Computed values

When MoFePb2O6 in I4mm is calculated with r²SCAN+rVV10, the E$_{form}$ is -1.7 eV per atom.

When LaAgAu in Pnma, no. 62 is calculated with GGA-PBEsol, the mass density is 10.60 g/cm³ and the N(E$_{F}$) is 0.63 per eV per atom.